Computed values

| formula | symmetry | case | functional | remark | DOS within ~0.2 eV of E_F [states/eV per atom] |
|---|---|---|---|---|---|
| Ta2NbN3 | Cm | +2% biaxial strain in the (001) plane | PBEsol | doubtful | 0.055 |